Crystal, Symmetry, Theory, Remark, Result
MnHgCl₂, #12, HSE06, doubtful: it relaxed to a cell whose proportions differ from the given one's by over 8%, direction-averaged hole mass m_h (harmonic mean) 0.675 m_0; G_H 3.66 GPa; Hill Young's modulus E_H 9.18 GPa; maximum atom-resolved spin moment 4.622 μB; VRH Poisson's ratio 0.255; v_L (polycrystal) 1.608 km s⁻¹
Ti3Mo5, Im-3m, PET-OMat-S (machine-learned potential), -, lowest q = 0 optical phonon frequency ν_opt (minus sign if imaginary) 146.7 1/cm
WAl, #123, HSEsol, -, calculated E_g 0.00 eV
GaSiIO₆, #149, PBEsol, -, elastic Debye temperature θ_D 604.1 K